[r2SCAN meta-GGA] TlNa3F6 (space group P2_1/c): volume per atom = 14 Å^3/atom
[r2SCAN meta-GGA] Re2AlB (space group Cmcm): volume per atom = 12 Å^3/atom
[r2SCAN meta-GGA] RhCoCa2H6 (space group Fm-3m): volume per atom = 9 Å^3/atom
[r2SCAN+rVV10] ZrNI (space group R-3m): volume per atom = 21 Å^3/atom
[HSE06 hybrid DFT] AlGaCdTe4 (space group I-4): volume per atom = 33 Å^3/atom
[r2SCAN+rVV10] SnNaP (space group P6_3mc): volume per atom = 26 Å^3/atom
[r2SCAN meta-GGA] hafnium titanate (space group Pnc2): volume per atom = 11 Å^3/atom
[rev-vdW-DF2] Bi2Sr2IBr (space group P4/nmm): volume per atom = 34 Å^3/atom
[r2SCAN meta-GGA] TiRaN2 (space group P4/nmm): volume per atom = 17 Å^3/atom
[r2SCAN+rVV10] CoSr2H6I (space group R-3m): volume per atom = 15 Å^3/atom
[r2SCAN meta-GGA] GaCuGe (space group F-43m): volume per atom = 16 Å^3/atom
[r2SCAN+rVV10] Zn2RbSb2 (space group I4/mmm): volume per atom = 28 Å^3/atom